Simulation summary

Formula	Space group	System	Method	Result
InNbO4	P2/c	Ni substituting for In, 1 in 4	vdW-DF-cx	net spin moment of the cell 2.997 μB; largest spin moment on one atom 1.821 μB
Ga$_4$Al$_4$N$_7$As	Cm	Hg$_{Al}$ (site 3 of 4), Hg doping level: 25%	r2SCAN meta-GGA	lattice constant a 24.69 Å; lattice constant b 3.189 Å; lattice constant c 5.813 Å; mean distance from the doped site to its 3 nearest neighbours 2.286 Å; change in volume per atom 13.46 %